Computed values

r2SCAN run on RaAg₆Se₄ (I4/mmm, #139) finished: interband ε2 (3 eV) = 4.9, interband ε2 (5 eV) = 7.7